First-principles data

When wurtzite magnesium monosulfide (P63mc, hexagonal) ((0001) in-plane biaxial strain of -0.8%) is calculated with PBEsol, the strain energy per atom is 0.796 meV atom⁻¹ and the mean in-plane stress (negative in compression) is -0.709 GPa.